Computed values

compound	symmetry	method	nearest neighbours (Pd–Ge) [Å]	nearest neighbours (Ir–Ge) [Å]
IrPd3Ge2	Ibam	DFT (r2SCAN)	2.40	2.44